Calculated properties

When polar orthorhombic (Pca21) Hf0.5Zr0.5O2 with Ba on 6.25% of the cation sites and compensating vacancies on 3.12% of the O sites ((111) layer strained biaxially by +2%, random alloy modelled by a single Hf15Zr15Ba2O62 SQS, no domain walls, long axis as 1 and polarization direction as 3, fluorite taken as the nonpolar reference) is calculated with r²SCAN+rVV10 (remark: not checked against measurements; the polar phase is strongly distorted), the elastic constant C11 is 269 GPa, the elastic constant C22 is 333 GPa, the elastic constant C33 is 350 GPa, the elastic constant C23 is 100 GPa, the elastic constant C13 is 77 GPa and the elastic constant C12 is 88 GPa.